Computed values

TASK predicts that a Si vacancy close to the SiO₂/strained Si₀.₇₅Ge₀.₂₅(110) interface (in-plane lattice constant of Si) (6.7 Å into Si₀.₇₅Ge₀.₂₅ from interface 1, local environment 2 Ge + 2 Si) (remark: one site in one model; the same calculation in HSE06 missed its lab check) has a (0/-1) charge transition level above the VBM of Si₀.₇₅Ge₀.₂₅ of 0.40 eV and a (-1/-2) charge transition level above the VBM of Si₀.₇₅Ge₀.₂₅ of 0.77 eV.